Q: What does r²SCAN give for RuHfBa<sub>2</sub>O<sub>6</sub> [Fm-3m, #225] (uniaxial strain ε = -0.75% along [001])?
A: The N(E) within ~0.2 eV of E<sub>F</sub> is 0.281 states/eV per atom, the spin polarization near E<sub>F</sub> is -100 %, the maximum site-projected spin moment is 1.429 μB, the E<sub>strained</sub> − E<sub>unstrained</sub> is 0.832 meV per atom and the uniaxial stress (+ tensile, − compressive) is -2.301 GPa.